DFT results

transition-state theory with Eckart tunneling on ωB97M-V//ωB97X-D3(BJ) gives the gas-phase protolysis Ir(EtCp)(chd) + HCl → Ir(chd)Cl + EtCpH (EtCpH: 1-ethylcyclopentadiene, chd: 1,3-cyclohexadiene) (remark: this method missed its lab check on rates) a log₁₀ of the rate coefficient in cm³ molecule⁻¹ s⁻¹ at 100 °C in the high-pressure limit of -30.2, a log₁₀ of the rate coefficient in cm³ molecule⁻¹ s⁻¹ at 200 °C in the high-pressure limit of -26.6, a log₁₀ of the rate coefficient in cm³ molecule⁻¹ s⁻¹ at 300 °C in the high-pressure limit of -24.3 and a log₁₀ of the rate coefficient in cm³ molecule⁻¹ s⁻¹ at 400 °C in the high-pressure limit of -22.7.
LAK ΔSCF on r2SCAN geometries gives an O atom (neighbours Ga at 1.91 Å (which has 4 O), Ga at 1.96 Å (5 O), Ga at 1.97 Å (3 O), In at 2.47 Å (6 O); 3.25 Å from the defect) at an O vacancy (charge 0; the missing O was bonded to 1 Ga and 3 Zn; nearest metals Ga at 1.5 Å, Zn at 1.5 Å, Zn at 2.6 Å, Zn at 2.7 Å and Ga at 3.6 Å) in amorphous InGaZnO4 (remark: not checked against measurements; a learned potential made the glass) an O 1s core-level shift (CLS) from the mean O binding energy in the pristine film of 0.12 eV.
transition-state theory on HSE06-D3(BJ)//r2SCAN+rVV10 predicts that the reaction O-H* + HfCp(NMe2)3 → O-Hf(C5H5)(NMe2)2* + HNMe2 (HfCp(NMe2)3 = (cyclopentadienyl)tris(dimethylamido)hafnium) at a full inhibitor layer of HCOOH (bound by HCOOH + OH* → CHO2* + H2O; 4.1 per nm²), less one molecule per cell, on a-SiO2 with a surface OH coverage of 4.1 per nm² (surface cell area 1.45 nm², p = 10 Pa) (remark: not checked against measurements; from a constrained structure, not a true saddle; one patch of a glass that a learned potential made; other bonds change too; the slab has a lower form; with estimated vibrations) has a decadic logarithm of the reverse reaction rate constant, k in s⁻¹, at 250 °C of 12.3 and a log10 γ (γ = reaction probability per collision) at 250 °C of 0.0.
transition-state theory on ωB97M-V//r2SCAN+rVV10 gives the reaction [C4H10O3Si]H* + HfCp(NMe2)3 → [C4H10O3Si]Hf(C5H5)(NMe2)2* + HNMe2 (HfCp(NMe2)3 = (cyclopentadienyl)tris(dimethylamido)hafnium) at a full inhibitor layer of butyltrihydroxysilane (bound by Si(nBu)(OH)3 + NH2* → SiC4H11O3* + NH3; 3.4 per nm²) on a-Si3N4 with 4.3 NH2/nm² and 4.3 NH/nm² (surface cell area 1.16 nm², p = 10 Pa) (remark: not checked against measurements; an unconfirmed saddle; its edge-sharing tetrahedra may be unusually reactive; one patch of a glass that a learned potential made; the separated products may be too high; the slab has a lower form; with estimated vibrations) a common logarithm of the net per-site reaction rate in s⁻¹ at 150 °C, competition from other reactions ignored of -2.9, a common logarithm of the net per-site reaction rate in s⁻¹ at 250 °C, competition from other reactions ignored of -3.5 and a common logarithm of the net per-site reaction rate in s⁻¹ at 350 °C, competition from other reactions ignored of -3.9.
TASK predicts that interstitial hydrogen near the interface between amorphous HfO2 and the underlying amorphous In3GaZn2O8 (distance to interface 2 = 0.1 Å, in a-HfO2, CN(O) = 1 at q = +1, CN(Hf) = 1 and CN(In) = 1 at q = -1) (remark: one site in one model; one charge is only metastable; its depth differs with its charge; the same calculation in HSE06 missed its lab check) has a (+1/-1) charge transition level above the VBM of amorphous In3GaZn2O8 of 2.60 eV.
B2GP-PLYP-D3(BJ)//ωB97X-D3(BJ) predicts that the gas-phase dissociative electron attachment e⁻ + iPrNH2 → CH3CH(CH2)NH2⁻ + H (parent molecule: isopropylamine) (remark: not checked against measurements) has a minimum energy thermochemically required for the reaction at 0 K of 4.03 eV.
r2SCAN+rVV10 on rescaled r2SCAN geometries gives H bound to a monovacancy in W (wolfram) (space group Im-3m) (H at a site neighboring 5 W) an Eb of interstitial H to the vacancy (no ZPE, Eb > 0 for attraction) of 1.32 eV.
PBEsol predicts that AlPtHf (space group P-62c) (after r2SCAN structural relaxation) has an average Fermi velocity of 2.45 ×10⁵ m/s.
r2SCAN + transition-state theory with r2SCAN vibrations predicts that ZrAl (space group Cmcm) (0.2 at.% excess Zr) (remark: this method missed its lab check on diffusion in compounds; a lower path may exist) has an Ea of the net-transport (non-tracer) diffusivity of Zr along b at 300 °C of 3.55 eV, a log10 D_Zr (cm²/s) at 100 °C, ∥ b, net transport, not tracer of -52.1, a log10 D_Zr (cm²/s) at 300 °C, ∥ b, net transport, not tracer of -35.3, a log10 D_Zr (cm²/s) at 400 °C, ∥ b, net transport, not tracer of -30.7, a D0,b(Zr), net-transport diffusion coefficient, not tracer of 8e-05 cm²/s and an activation volume ΔV* of the net-transport diffusion coefficient of Zr along b (not the tracer coefficient) of 0.48 atomic volumes.
scalar-relativistic r2SCAN predicts that an isolated Na⁰–Tl⁰ atom pair (most stable electronic state found within the spin-unrestricted approach) has a S² expectation value at an internuclear distance of 1.2 Å of 2.02, a S² expectation value at an internuclear distance of 1.3 Å of 2.01, a S² expectation value at an internuclear distance of 1.4 Å of 2.01, a S² expectation value at an internuclear distance of 1.5 Å of 2.01, a S² expectation value at an internuclear distance of 1.6 Å of 2.01 and a S² expectation value at an internuclear distance of 1.8 Å of 2.01.
B2GP-PLYP-D3(BJ)//ωB97X-D3(BJ) predicts that the gas-phase dissociative electron attachment e⁻ + Pt(CO)2(OH2) → Pt(CO)(OH2)⁻ + CO (remark: not checked against measurements) has a minimum energy thermochemically required for the reaction at 0 K of 0.44 eV.
ωB97M(2)//PBE0-D3(BJ) predicts that the gas-phase reaction SiCl3N(CH3)2 → SiCl3N(CH2)(CH3) + H (remark: not checked against measurements) has a molar enthalpy of reaction at 298 K of 393.6 kJ/mol.